First-principles data

HSE06 on r²SCAN geometries predicts that an O atom (bonded to 1 In, 1 Ga and 1 Zn; 2.77 Å from the defect) at an O vacancy (charge +2; the missing O was bonded to 1 In and 2 Ga; nearest metals Ga at 2.0 Å, In at 2.6 Å, Zn at 2.8 Å, Ga at 2.8 Å and Ga at 3.2 Å) in InGaZnO$_{4}$ (amorphous, low density, 5.24 g/cm³) (remark: such values missed their lab check; a learned potential made the glass; includes a lasting rearrangement of the glass) has a quadrupole coupling C_Q of ¹⁷O of 5.41 MHz.